[r2SCAN] GaAs (gallium monoarsenide) (space group F-43m, no. 216), C_Ga substitutional defect in the Ga core of a 60° full dislocation, Burgers vector 1/2⟨110⟩, line along ⟨110⟩, glide plane (111), core structure: glide set, with a 5/7 ring and a single period, one defect per 16.0 Å of line: d_min(C–X) in bulk, X = any neighboring atom, charge state +1 = 2.11 Å, Lowdin charge of C, bulk defect in charge state +1 = -0.46 e